Calculated properties

At the r2SCAN+rVV10 level, Cu3Ga2P4 (Amm2, #38) shows a net moment of 0.0 μB per atom.
According to r2SCAN meta-GGA, Pd3C2 (R-3m, #166) has a net moment of 0.0 μB per atom.
At the r2SCAN+rVV10 level, the (110) surface of PdSe2O7 (I4/m) (remark: may be polar) shows a surface energy of 0.5 J/m².
At the r2SCAN meta-GGA level, Zr2BiS (R-3m, #166) shows a volume of 22 Å³ per atom.
According to r2SCAN+rVV10, NbPTe3Se (P-1, #2) (remark: the magnetic order is undecided) has a net moment of 0.0 μB per atom.
At the r2SCAN+rVV10 level, MgZrSe3 (R3c, #161) shows a density of 4.88 g/cm³ and a cohesive energy of 4.62 eV/atom.
At the r2SCAN meta-GGA level, Cs2CaTe2 (Ibam, #72) shows an energy of formation of -1.5 eV per atom.
At the DFT (PBEsol) level, a (111)-oriented surface of Zr3O (Cmc21, #36) shows a surface energy of 1.9 J/m².
According to r2SCAN+DMFT at 600 K with a fixed double counting, paramagnetic, Nb2W3Mo4 (P-3m1) has a paramagnet's gap by DMFT of 0.0 eV, a mass enhancement by DMFT of 1.05, an electronic heat capacity coefficient γ by DMFT, per formula unit of 8.9 mJ/(mol K²), a largest instantaneous local moment along one axis by DMFT of 1.71 μB and a paramagnet's largest lasting local moment along one axis by DMFT of 0.03 μB.
At the r2SCAN+rVV10 level, NiBSb2 (Cmmm) shows a density of 6.90 g/cm³, a cohesive energy of 4.09 eV/atom and a states at Fermi level of 0.445 per eV per atom.
At the r2SCAN meta-GGA level, TiV2Pd9 (P-3m1, #164) shows an energy of formation of -0.4 eV per atom.
According to r2SCAN+rVV10, CuAuGeSe3 (P-4, #81) has an energy of formation of -0.2 eV per atom.
At the r2SCAN meta-GGA level, W6Mn23 (R-3m, #166) shows a shear modulus of 92 GPa and a Young's modulus of 219 GPa.
According to r2SCAN+rVV10, ZnTiSb2O6 (Pc, #7) has an energy of formation of -2.0 eV per atom.
At the r2SCAN meta-GGA level, HfW2O6 (Pnnm, #58) shows a volume of 11 Å³ per atom.
At the r2SCAN+rVV10 level, a (110)-oriented surface of Cr3Mn2 (P-421m, #113) shows a work function of 4.3 eV.
According to r2SCAN meta-GGA, Ti2NiB2 (Cmmm, #65) has an energy of formation of -0.8 eV per atom.
At the r2SCAN+rVV10 level, CdIn2SnSb4 (I-42m, #121) shows a shear modulus of 21 GPa and a Young's modulus of 55 GPa.
At the r2SCAN+rVV10 level, Tl2TeO6 (P212121, #19) shows a density of 8.73 g/cm³, an energy above competing phases of 9 meV/atom and a cohesive energy of 3.71 eV/atom.
According to r2SCAN meta-GGA, a (100)-oriented surface of CaY2O4 (Fd-3m, #227) (remark: may be polar) has a surface energy of 1.6 J/m².
According to r2SCAN+U, BaCuFeO3 (I4mm, #107) has a volume of 14 Å³ per atom.
In experiments on CdSiAs2 (I-42d), the band gap is 1.6 eV. At the HSE06 hybrid DFT level, chalcopyrite CdSiAs2 shows a calculated band gap of 1.4 eV.
According to the RPA on the bulk modulus (on r2SCAN's orbitals), Ba5YO6 (C2/m, #12) has a bulk modulus by the RPA of 84 GPa.
According to r2SCAN meta-GGA, Ba2ReCO3 (Immm) has a volume of 16 Å³ per atom.